Computed values

DFT-LDA run on Al-doped rutile TiO2 with 2 Al replacing Ti and 1 O vacancy per 16 formula units, lowest arrangement found, (001) film at +1% biaxial strain, space group Fmm2, the ideal rutile cell's axes a ≤ b, single domain at 0 K and fixed strain (remark: the same calculation in r2SCAN+rVV10 missed its lab check; the rutile cell can't hold a distortion that may lower it; a very soft mode makes the permittivity uncertain normal to the film; functionals disagree over twofold along one direction; functionals disagree on whether it's polar; the cell is polar, so this may be a frozen ferroelectric's response; undoped rutile TiO2 comes out much too soft) finished: lowest principal static permittivity = 66.3, middle principal static permittivity = 163, highest principal static permittivity = 1260
GGA-PBEsol run on rutile TiO2 with 1 Be for Ti and 1 O vacancy in 8 formula units, lowest arrangement found, stress-free, space group P1, the ideal rutile cell's axes a ≤ b, single domain at 0 K and fixed strain (remark: the same calculation in r2SCAN+rVV10 missed its lab check; the cell is polar, so this may be a frozen ferroelectric's response; undoped rutile TiO2 comes out much too soft) finished: lowest principal static permittivity = 41.8, middle principal static permittivity = 55.6, highest principal static permittivity = 64.0
GGA-PBEsol run on a (100) superlattice of rutile TiO2 and SnO2, 1 and 3 cation planes in turn, stress-free, space group P2, the ideal rutile cell's axes, single domain at 0 K and fixed strain (remark: the same calculation in r2SCAN+rVV10 missed its lab check; undoped rutile TiO2 comes out much too soft) finished: lowest principal static permittivity = 15.6, middle principal static permittivity = 17.8, highest principal static permittivity = 18.6
DFT-LDA run on rutile-based superlattice of TiO2 and GeO2 layered parallel to the (100) plane, 1 and 1 cation planes in turn, stress-free, space group Cmmm, the ideal rutile cell's axes, single domain at 0 K and fixed strain (remark: the same calculation in r2SCAN+rVV10 missed its lab check; undoped rutile TiO2 comes out much too soft) finished: lowest principal static permittivity = 23.1, middle principal static permittivity = 33.8, highest principal static permittivity = 113
DFT-LDA run on rutile-based superlattice of TiO2 and GeO2 layered parallel to the (100) plane, cation planes per layer: 3/1, stress-free, SG P2/m, axes: ideal rutile, single domain, const. strain, T = 0 K (remark: the same calculation in r2SCAN+rVV10 missed its lab check; undoped rutile TiO2 comes out much too soft) finished: lowest principal static permittivity = 41.0, middle principal static permittivity = 63.6, highest principal static permittivity = 180
r²SCAN+rVV10 with PBEsol's Born charges and ε∞ run on NaNbO3 crystallized in a perovskite lattice, stress-free, space group Cc, pseudocubic axes a ≤ b ≤ c, single domain at 0 K and fixed strain (remark: this method missed its lab check; functionals give different space groups; the cell is polar, so this may be a frozen ferroelectric's response) finished: lowest principal static permittivity = 34.1, middle principal static permittivity = 45.1, highest principal static permittivity = 46.6
r²SCAN+rVV10 with PBEsol's Born charges and ε∞ run on perovskite-type CaTiO3 incorporating 1 Y on the Ti sublattice and 1 H in the interstices per 8 formula units, most stable configuration found, fully relaxed, P1 symmetry, pseudocubic a ≤ b ≤ c, clamped single-domain values at 0 K (remark: this method missed its lab check; the cell is polar, so this may be a frozen ferroelectric's response; r2SCAN+rVV10 overestimates undoped CaTiO3's permittivity) finished: lowest principal static permittivity = 34.2, middle principal static permittivity = 54.0, highest principal static permittivity = 136
r²SCAN+rVV10 with PBEsol's Born charges and ε∞ run on anatase TiO2 with 1 Ce for Ti in 8 formula units, stress-free, space group Cmm2, the ideal anatase cell's axes a ≤ b, single domain at 0 K and fixed strain (remark: this method missed its lab check; a very soft mode makes the permittivity uncertain along one axis; functionals give different space groups; the cell is polar, so this may be a frozen ferroelectric's response) finished: lowest principal static permittivity = 25.2, middle principal static permittivity = 111, highest principal static permittivity = 228
DFT-LDA run on Ruddlesden-Popper Sr3Ti2O7 with 2 Ti replaced by Zr per 2 formula units, lowest arrangement found, stress-free, space group P21, the ideal Ruddlesden-Popper cell's axes a ≤ b, single domain at 0 K and fixed strain (remark: the same calculation in r2SCAN+rVV10 missed its lab check; functionals disagree on whether it's polar; the cell is polar, so this may be a frozen ferroelectric's response) finished: lowest principal static permittivity = 22.2, middle principal static permittivity = 38.0, highest principal static permittivity = 84.3
DFT-LDA run on rutile TiO2, (111) film clamped to the lattice of RhO2, space group C2/m, the ideal rutile cell's axes a ≤ b, single domain at 0 K and fixed strain (remark: the same calculation in r2SCAN+rVV10 missed its lab check; its symmetry isn't settled; undoped rutile TiO2 comes out much too soft) finished: lowest principal static permittivity = 76.2, middle principal static permittivity = 219, highest principal static permittivity = 416
r²SCAN+rVV10 with PBEsol's Born charges and ε∞ run on rutile-structured TiO2 with Ti-site co-substitution of 1 Ga and 1 Ta per 8-f.u. supercell, energetically preferred among the configurations studied, no residual stress, space group No. 8 (Cm), a ≤ b (ideal rutile host axes), monodomain at 0 K with strain held fixed (remark: this method missed its lab check; the cell is polar, so this may be a frozen ferroelectric's response; undoped rutile TiO2 comes out much too soft) finished: lowest principal static permittivity = 99.7, middle principal static permittivity = 119, highest principal static permittivity = 171
GGA-PBEsol run on NaCl-type MgO–BeO superlattice with (111) orientation, period of 3 + 1 cation planes, relaxed to zero stress, C2/m, pseudocubic frame with a ≤ b ≤ c, mechanically clamped single-domain response at 0 K (remark: not checked against measurements; the rock-salt cell is probably only metastable; r2SCAN+rVV10 misses the rise in permittivity seen in real (Be,Mg)O films) finished: lowest principal static permittivity = 8.86, middle principal static permittivity = 12.1, highest principal static permittivity = 13.6